DFT results

According to RPBE//rev-vdW-DF2, the reaction H₂O* + Br* → HBr* + OH* on Mo(321) precovered with 6.3 Br per nm² (supercell area of 1.11 nm²) (remark: not checked against measurements) has an energy of reaction with all species adsorbed separately of 0.34 eV.
According to r2SCAN-D4//ωB97X-D3(BJ), the gas-phase dissociative ionization e⁻ + Sn(NMe2)4 → Sn(NMe2)3 + NMe2⁺ (rearranged) + 2 e⁻ (remark: not checked against measurements) has a 0 K thermochemical threshold energy of 7.86 eV.
At the ωB97M-V//r2SCAN+rVV10 level, the ligand transfer O* + BBr3 → O-BBr2* + Br*, which hands Br to a top Si atom (originally bonded to 4 O) on a-SiO₂, 1.4 free OH per square nanometre (1.45 nm² supercell) (remark: not checked against measurements; one patch of a glass that a learned potential made; the site is in a strained three-membered ring; the surface is metastable, as it has a lower form) shows an adsorption energy of the reactant in the initial state, negative when bound of -0.65 eV and a reaction energy relative to the separated reactants of -2.01 eV.
At the r2SCAN+rVV10 level, a free-standing (111) slab of polar orthorhombic (Pca21) HfO₂ with 6 cation layers (polar axis c, with 1 × (OH⁻ added on the positive face and H⁺ added on the negative face), doped with 1 La for Hf and 1 interstitial H per 45 Å² cell, dopants in the outermost cation layer at the polarization's positive face) (remark: not checked against measurements; includes a lasting rearrangement of the host) shows a dopant formation energy with H₂O and hexagonal La₂O₃ as sources and monoclinic HfO₂ as sink of -2.284 eV per La.
According to DD-PBE0 on HSE06 geometries, a Na_Mg-N_O pair in MgO (charge -1, spin 1/2, about C4v symmetry, nucleus: Mg with 5 O at 2.05 to 2.11 Å and 1 N at 2.10 Å, 2.1 Å from the atom with the most spin) (remark: the isotropic part lacks core polarization) has an isotropic HFCC of magnesium-25 of -13.6 MHz and an axial component b of the ²⁵Mg hyperfine tensor (A∥ = A_iso + 2b) of -2.70 MHz.
At the r2SCAN+rVV10//rev-vdW-DF2 level, the reaction Ru(C2H5)Cp(CO)2* → Ru(cyclo[CCHCHCHCH])(C2H5)(CO)2* + H* on Ru(10-15) precovered with 1.8 (Cp) per nm² (1.69 nm² cell) (remark: the same calculation in rev-vdW-DF2 missed its lab check on clean surfaces' barriers; it binds differently on the clean surface) shows a change in transition-state energy from the clean surface, with both energies relative to the gas of 0.19 eV.
At the DFT-r2SCAN level, the V_Al–N complex in trigonal Ni₂Al₃ in P-3m1, #164 (energetically most favorable Al site, N adjacent to 4 Al, one Ni atom leaving its site to form the antisite Ni_Al) shows a shortest nitrogen-aluminum distance of 1.81 Å and a distance from N to the nearest ideal Ni lattice site (vacant) of 0.96 Å.
According to r2SCAN+rVV10, a surface Hf atom (bonded to 5 O and N, and to Cl of the adsorbate; 1.3 Å below the adsorbate-free surface's top heavy atom) beside intact adsorbed Cl2 on aminated monoclinic HfO₂(001) (bridging NH₂: 3.8 nm⁻², bridging OH: 3.8 nm⁻²) (coverage 0.95 × 10¹⁴ cm⁻²) (remark: the surface is metastable, as it has a lower form; at best metastable, as a reacted form is lower; a bond of the surface opens) has a shortest Hf–O bond length of 1.99 Å, a longest Hf-O bond distance of 2.23 Å, a Hf–N bond length of 2.26 Å and a Hf–Cl bond length to the adsorbate of 2.70 Å.
According to DFT-HSE06, an O atom (bonded to 2 Si at 1.61 to 1.64 Å with an angle of 134°; 3.1 Å from the defect's centre; 0.3 Å into the amorphous SiO2 from the interface) at a Si dangling bond (backed by three O) with added OH (charge 0; 2.6 Å into the amorphous SiO2 from the interface) in a stack of Si(001)–SiO₂ interface (remark: one small model of the interface) has an O IAO charge (ground state) of -0.92 e.
At the DD-PBE0 on HSE06 geometries level, Ge on Y's site next to Hf on Y's site in cubic Y2O3 in Ia-3 (charge -1, spin 1/2, on the Y site with 6 O at a mean 2.28 Å and the Y site with 6 O at a mean 2.28 Å, about C1 symmetry, nucleus: O with 1 Hf at 2.05 Å and 2 Y at 2.26 to 2.27 Å, 3.18 Å from the atom with the most spin) shows an isotropic ¹⁷O HFCC of -11.8 MHz, a ¹⁷O anisotropic HFCC A_aniso (A∥ = A_iso + 2A_aniso) of -2.58 MHz and a Voronoi spin population of the atom of 0.025 electrons.
At the rev-vdW-DF2 level, the elementary step CoCl₂* → CoCl* + Cl* on CoAl(110) (Al/Co termination, CH₃ precoverage 6.6 nm⁻²) (supercell area of 0.91 nm²) (remark: this method puts whole depositions too far uphill; the layer rearranges into a higher form than its reference, and a lower one may exist) shows an energy of reaction with all species adsorbed separately of -0.23 eV.
At the DFT-HSE06 level, a Zr_Al-Cl_O pair in alpha-Al₂O₃ (charge +1, spin 1/2, about C1 symmetry, nucleus: O with 3 Al at 1.83 to 1.95 Å and 1 Zr at 2.09 Å, 2.09 Å from the atom with the most spin) shows a ¹⁷O principal hyperfine coupling constant (smallest in magnitude) of 0.56 MHz, an oxygen-17 hyperfine interaction tensor eigenvalue with the middle absolute value of 1.05 MHz, an oxygen-17 hyperfine interaction tensor eigenvalue farthest from zero of -16.1 MHz and a core spin-polarisation contribution to A_iso(¹⁷O) of 2.96 MHz.
At the RPBE on r2SCAN geometries level, the recoil ejection of O from the surface of reconstructed clean β-Ga₂O₃(010) (O atom 1.53 Å below the topmost atom, with 3 O-Ga bonds to the surface, recoil along the outward surface normal, 1.37 nm² cell, 0 K) (remark: not checked against measurements) shows an energy required to fully detach neutral O without re-optimisation of any atomic positions of 6.23 eV.
According to HSE06 on r2SCAN geometries, a Zn atom (bonded to 4 O; 3.34 Å from the defect) at an O vacancy (charge +2; the missing O was bonded to 1 In, 1 Ga and 1 Zn; nearest metals Ga at 2.4 Å, In at 2.5 Å, Zn at 2.6 Å, Ga at 2.8 Å and Zn at 3.3 Å) in amorphous InGaZnO4 of low density (5.24 g/cm³) (remark: such values missed their lab check; a learned potential made the glass) has an electric quadrupole interaction constant C_Q(⁶⁷Zn) of -7.6 MHz.
According to PBE0-D3(BJ)/SMD//B3LYP-D4, the aqueous cleavage of the Si-Si bond of SiF3-SiH2SiH3 (a cluster model of silicon) by HF2⁻ (3 further explicit waters, etchant at 1 mol/L, associative path) (remark: this method missed its lab check; no saddle was found, so a constrained structure stands in for it) has a free energy of the Si–F bond-forming transition state TS1 relative to the isolated reactants at 25 °C of 32.5 kJ mol⁻¹.
According to r2SCAN+rVV10, the band of the symmetric N-H stretch of weakly hydrogen-bonded NH2 bonded to Si (mixed with the symmetric N-H stretch of weakly hydrogen-bonded NH2 bonded to Hf and Si; one mode per cell) at the reacting site after the step N-H* + HfCl4 → N-HfCl3* + HCl on amorphous Si3N4 with 4.3 NH2 and 4.3 NH per nm² (1.2 nm² cell) (remark: one small patch, and a learned potential made the glass; the product may have lower forms) has a d_avg of the bonds involved in the stretching mode of 1.014 Å, a Cartesian interatomic force constant along the bond of 40.7 eV/Å², a proportion of the band due to the named motion of 75 % and a H···N H-bond distance of 2.41 Å.
At the DFT-HSE06 level, O interstitial near the amorphous Al₂O₃/amorphous InGaZnO₄ interface (6.0 Å into a-InGaZnO₄ from interface 2, q = +2: 2 O neighbours, q = -2: 1 Ga + 3 In + 1 Zn neighbours) (remark: one site in one model) shows a M_tot (spin) for charge state -2 of 0.00 μB, a minimum bond length at the O atom (O–Zn bond), charge state -2 of 2.018 Å and an IAO partial charge on O (charge state -2) of -0.95 e.
At the RPBE ΔSCF on r2SCAN+rVV10 geometries level, a surface Si atom (bonded to 2 Si and 4 Ti, and to Si of the adsorbate; 0.1 Å above the adsorbate-free surface's top heavy atom; one of 2 alike) beside intact adsorbed SiH3 on TiSi₂(001) (Strukturbericht C54, clean surface) (coverage 0.64 × 10¹⁴ cm⁻²) (remark: its lab check passed, but had no case like this; the thin slab distorts; the surface is metastable, as it has a lower form) shows a Si 2p3/2 binding energy (referenced to the Fermi level, calibrated to one measured line) of 99.27 eV and a ΔBE(Si 2p3/2) vs. the substrate peak of 0.19 eV.
According to LAK + Landauer transport, S at the Σ3 STGB (boundary plane (111), tilt axis [1-10]) in bcc W (interstitial dopant, areal concentration 2.87×10¹⁸ m⁻²) (remark: the same calculation in r2SCAN missed its lab check on pure metals' clean boundaries; the functionals differ widely on the added resistance; may not be converged) has a ΔγGB (specific resistance change from the clean GB) of -0.2 fΩ m², a specific resistance of 1.47 fΩ m², a R̄ of 52.0 % and a G/A (Landauer) of 0.3534 ×10¹⁵ S/m².
At the r2SCAN with semicore states level, an O atom (bonded to 3 Ga at 1.84 to 1.91 Å) in amorphous Ga-Zn-O with Ga:Zn = 1:1 (non-defective cell, melt-quench realization 3) (remark: such values missed their lab check; a learned potential made the glass) shows a ¹⁷O quadrupolar coupling constant C_Q of 5.57 MHz.
At the r2SCAN on r2SCAN+rVV10 geometries level, intact adsorbed HfCl4 on Ge(100)-(2×1), with one OH and one H on each dimer, and every OH on the same side of the row (coverage 0.78 per nm²) (remark: at best metastable, as a reacted form is lower) shows an adsorbate-induced VL shift vs. the surface before adsorption of 1.18 eV.
At the r2SCAN on HSE06 geometries level, Au on Si's site next to interstitial Li in diamond cubic Si in Fd-3m (charge +1, spin 3/2, about C3v symmetry) (remark: the ground state is unsure) shows a total gold spin population of 0.42 electrons, a total lithium spin population of 0.07 electrons and a total silicon spin population of 2.52 electrons.
At the HSE06 on r2SCAN geometries level, an O atom (bonded to 3 In and 1 Ga; 2.48 Å from the defect) at an O vacancy holding one H (charge -1; as H on metal; the missing O was bonded to 3 In and 1 Zn; nearest metals Zn at 1.7 Å, In at 1.9 Å, In at 2.0 Å, In at 2.4 Å and Ga at 3.7 Å) in a-InGaZnO (In:Ga:Zn = 2:1:1) (remark: such values missed their lab check; a learned potential made the glass; it may ionize in a larger cell; metals trap two of the electrons, and in HSE06 such forms are almost never as stable as charge +1) shows a ¹⁷O quadrupolar coupling constant C_Q of -2.20 MHz.
According to PBE0-D3(BJ)/SMD//B3LYP-D4, the aqueous cleavage of the Si-O bond of Si(OSiH3)2(O⁻)-OSiH3 (a cluster model of SiO2 in an alkali) by HF2⁻ (extra explicit waters: 3, etchant: 1 M, mechanism: associative) (remark: this method missed its lab check; continuum solvation is poor at so high a charge) has a Δ‡G at 25 °C (greatest increase from the reactants or any preceding local minimum) of 50.6 kJ mol⁻¹ and a log10 of the reaction rate per bond in 1/s from the Eyring equation at 25 °C with 1 M etchant of 3.9.